When Si substituting for In neighboring Zn substituting for In (SiIn–ZnIn) in bixbyite In2O3 (space group Ia-3) (charge +1, spin 1/2, on the In site with 6 O at a mean 2.19 Å and the In site with 6 O at a mean 2.19 Å, about C1 symmetry, nucleus: In with 5 O at 2.09 to 2.19 Å, 4.31 Å from the atom with the most spin) is calculated with HSE06 hybrid DFT (remark: a lower, rearranged state exists; the isotropic part lacks core polarization), the principal ¹¹⁵In hyperfine value (smallest in size) is -16.9 MHz, the principal ¹¹⁵In hyperfine value (middle in size) is -17.6 MHz and the principal ¹¹⁵In hyperfine value (largest in size) is -18.1 MHz.